First-principles data

Formula & Theory & Fermi-level density of states [per eV per atom] \\
\hline
purple plague (Al$_{2}$Au) & r2SCAN & 0.29 \\